First-principles data

With r2SCAN+rVV10, we obtain for the band of the N-C stretch of CH2 bonded to C and N (mixed with the N-C stretch of CH3 bonded to N; C-C stretch of CH3 bonded to C; the 2nd highest in wavenumber of 3 such; one mode per cell) at the reacting site before the step O-H* + O-Hf(NEtMe)3* → (O)2Hf(NEtMe)2* + HNEtMe (earlier: Hf(NEtMe)4 binds at O-H and loses NEtMe as HNEtMe) on a-SiO2 terminated by OH at an areal density of 4.1 nm⁻² (cell covering 1.5 square nanometres) (remark: one small patch, and a learned potential made the glass) a ⟨d⟩ of the stretching bonds of 1.457 Å, a bond-parallel Cartesian force constant k∥ between the two bonded atoms of 18.6 eV/Å² and a fraction of the band's vibrational character from the assigned motion of 32 %.
With rev-vdW-DF2, we obtain for the band of the antisymmetric C-H stretch of CH2 bonded to C and N (3 modes per cell) at the reacting site after the step Si-H* + Hf(NEt2)4 → Si-Hf(NEt2)3* + HNEt2 on H/Si(100)-(2×1) at 1 ML coverage (one H on each dimerized Si) (cell covering 1.2 square nanometres) (remark: the product may have lower forms) a ⟨d⟩ of the stretching bonds of 1.111 Å.